Compound  System  Method  Remark  Result
aqueous Sc(OH)F(H2O)-OSc(OH)2(H2O) + HF reaction (Sc–O cleavage, Sc2O3 cluster model)  3 additional explicit H₂O, etchant at 1 mol L⁻¹, path starting with binding of the new group at the metal center  ωB97M-V/C-PCM//B3LYP-D4  this method missed its lab check; the metal has fewer neighbors than in many solids, so may react far more easily than its film; the metal may hold too few waters; ωB97M-V's barriers on metals are below measured ones; forms with a further bridge, which can be much lower, were left out  Gibbs energy barrier at 25 °C (largest rise from the reactants or any minimum reached first) 53.4 kJ/mol; log10 of the Eyring rate per bond in s⁻¹ (25 °C, 1 mol/L of etchant) 3.4
the aqueous cleavage of the Si-Si bond of SiF3-Si(GeH3)3 (a cluster model of SiGe) by water  3 further explicit waters, in pure water, an alternative to the lowest path found, associative path  ωB97M-V/SMD//B3LYP-D4  this method missed its lab check  Gibbs energy barrier at 25 °C (largest rise from the reactants or any minimum reached first) 78.1 kJ/mol
the aqueous cleavage of the Si-N bond of Si(NHSiH3)(OH)2-NHSiH3 (a cluster model of silicon nitride) by two HF  3 further explicit waters, etchant at 1 mol/L, its parts already together, an alternative to the lowest path found, associative path  ωB97M-V/C-PCM//B3LYP-D4  this method missed its lab check; ωB97M-V's Si-N barriers are far below those from measured etch rates  Gibbs energy barrier at 25 °C (largest rise from the reactants or any minimum reached first) 51.6 kJ/mol
oxidation of the Ge–Si bond in SiGe (modeled by the cluster GeH2(OH)-SiH3) by H2O2 combined with HCl in aqueous solution  3 extra explicit H2O, preassociated etchant at 1 mol/L, multistep oxidation  ωB97M-V/SMD//B3LYP-D4  this method missed its lab check; ωB97M-V's barriers for Ge and SiGe are far above those from measured etch rates  Gibbs energy barrier at 25 °C (largest rise from the reactants or any minimum reached first) 87.2 kJ/mol; log10 of the Eyring rate per bond in s⁻¹ (25 °C, 1 mol/L of preassociated etchant) -2.5
hydrolytic Si–N scission mediated by aqueous H3PO4 in a Si(OH)3-NHSiF3 cluster representing silicon nitride  explicit solvation by 3 further H2O, 1 mol dm⁻³ etchant, associative mechanism as an alternative to the lowest route found  LC-ωPBE-D3(BJ)/SMD//B3LYP-D4  this method missed its lab check; ωB97M-V's Si-N barriers are far below those from measured etch rates  Gibbs energy barrier at 25 °C (largest rise from the reactants or any minimum reached first) 75.4 kJ/mol
Ge–Si bond cleavage in Ge(OH)F2-SiH3 (a cluster model of SiGe) by F⁻ in aqueous solution  associative pathway, 3 additional explicit waters, etchant concentration 1 mol/L  PBE0-D3(BJ)/SMD//B3LYP-D4  this method missed its lab check; ωB97M-V's barriers for Ge and SiGe are far above those from measured etch rates  Gibbs energy barrier at 25 °C (largest rise from the reactants or any minimum reached first) 150.1 kJ/mol; log10 of the Eyring rate per bond in s⁻¹ (25 °C, 1 mol/L of etchant) -13.5
aqueous oxidation of the Ge-H bond of GeH2(GeH3)-H (a cluster model of germanium) by H2O2 with F⁻  one-step oxidation mechanism, with 3 additional explicit waters, etchant as a preformed complex at 1 M  r2SCAN-D4/SMD//B3LYP-D4  this method missed its lab check; B3LYP-D4 and ωB97M-V disagree, so the saddle may be misplaced; ωB97M-V's barriers for Ge and SiGe are far above those from measured etch rates  Gibbs energy barrier at 25 °C (largest rise from the reactants or any minimum reached first) 96.9 kJ/mol; log10 of the Eyring rate per bond in s⁻¹ (25 °C, 1 mol/L of preassociated etchant) -4.2
the aqueous cleavage of the Si-Si bond of Si(OH)3-SiH2F (a cluster model of silicon) by HF2⁻  3 further explicit waters, etchant at 1 mol/L, associative path  ωB97M-V/C-PCM//B3LYP-D4  this method missed its lab check  Gibbs energy barrier at 25 °C (largest rise from the reactants or any minimum reached first) 53.6 kJ/mol; log10 of the Eyring rate per bond in s⁻¹ (25 °C, 1 mol/L of etchant) 3.4
aq. H2SO5 oxidation of GeH(OH)2-SiH3 (Ge-Si bond, SiGe cluster model)  3 extra explicit H2O, preassociated etchant at 1 mol/L, multistep oxidation  LC-ωPBE-D3(BJ)/SMD//B3LYP-D4  this method missed its lab check; ωB97M-V's barriers for Ge and SiGe are far above those from measured etch rates  Gibbs energy barrier at 25 °C (largest rise from the reactants or any minimum reached first) 86.8 kJ/mol; log10 of the Eyring rate per bond in s⁻¹ (25 °C, 1 mol/L of preassociated etchant) -2.4
Ge-Si bond breaking by NH2O⁻(aq) in SiGe modeled as a Ge(SiH3)3-SiH3 cluster  microsolvated by 3 additional H2O, c(etchant) = 1 mol/L, direct path without an adduct  PBE0-D3(BJ)/SMD//B3LYP-D4  this method missed its lab check; rough, as its top isn't a saddle; ωB97M-V's barriers for Ge and SiGe are far above those from measured etch rates  Gibbs energy barrier at 25 °C (largest rise from the reactants or any minimum reached first) 152.2 kJ/mol; log10 of the Eyring rate per bond in s⁻¹ (25 °C, 1 mol/L of etchant) -13.9
aqueous cleavage of the Si-H bond of SiH(NH2)2-H (a cluster model of hydrogen-rich nitride or polysilazane) by F⁻  associative pathway, 3 additional explicit waters, etchant concentration 1 mol/L  ωB97M-V/C-PCM//B3LYP-D4  this method missed its lab check  Gibbs energy barrier at 25 °C (largest rise from the reactants or any minimum reached first) 82.9 kJ/mol; log10 of the Eyring rate per bond in s⁻¹ (25 °C, 1 mol/L of etchant) -1.7
aqueous HF2⁻ attack on the Si-H bond of SiH2(SiH3)-H, a cluster model of silicon, in the presence of NH4⁺  associative mechanism, 3 additional explicit waters, preformed etchant complex at 1 mol/L  PBE0-D3(BJ)/SMD//B3LYP-D4  this method missed its lab check  Gibbs energy barrier at 25 °C (largest rise from the reactants or any minimum reached first) 72.0 kJ/mol; log10 of the Eyring rate per bond in s⁻¹ (25 °C, 1 mol/L of preassociated etchant) 0.2
wet-chemical oxidation of the In-As bond in InAs (In(OH)2(H2O)-AsH2 cluster) by aqueous H2O2 containing H3O⁺  3 further explicit waters, etchant at 1 mol/L, its parts already together, a second alternative to the lowest path found, multistep oxidation  ωB97M-V/SMD//B3LYP-D4  this method missed its lab check; probably too high, as this functional overestimates saddles with a long O-O bond; the metal has fewer neighbors than in many solids, so may react far more easily than its film; the metal may hold too few waters; ωB97M-V's barriers on metals are below measured ones  Gibbs energy barrier at 25 °C (largest rise from the reactants or any minimum reached first) 119.0 kJ/mol
aqueous cleavage of the Si-C bond of SiF3-C≡CH (a cluster model of a low-k film, as made or after a plasma) by water  associative pathway in pure water, 3 extra explicit H2O  ωB97M-V/C-PCM//B3LYP-D4  this method missed its lab check  Gibbs energy barrier at 25 °C (largest rise from the reactants or any minimum reached first) 88.1 kJ/mol; log10 of the Eyring rate per bond in s⁻¹ (25 °C, in pure water) -2.6
low-k OSG Si-O scission by HF with H3PO4 (aqueous, cluster model Si(CH3)2(OH)-OSiH3)  associative mechanism, 3 additional explicit waters, preformed etchant complex at 1 mol/L  LC-ωPBE-D3(BJ)/SMD//B3LYP-D4  this method missed its lab check  Gibbs energy barrier at 25 °C (largest rise from the reactants or any minimum reached first) 74.8 kJ/mol; log10 of the Eyring rate per bond in s⁻¹ (25 °C, 1 mol/L of preassociated etchant) -0.3
aqueous cleavage of the Si-O bond of Si(OH)2-O in the ring Si(OH)2O(SiH2O)2 (a cluster model of strained SiO2) by OH⁻ with N(CH3)4⁺  associative mechanism, 3 additional explicit waters, preformed etchant complex at 1 mol/L  PBE0-D3(BJ)/SMD//B3LYP-D4  this method missed its lab check  Gibbs energy barrier at 25 °C (largest rise from the reactants or any minimum reached first) 59.4 kJ/mol; log10 of the Eyring rate per bond in s⁻¹ (25 °C, 1 mol/L of preassociated etchant) 2.4